Calculations on Sr₅CdP₂F in #140 (face: (0 0 1)) with DFT-r2SCAN yield a relative area of the {001} form in the equilibrium morphology of 2 %.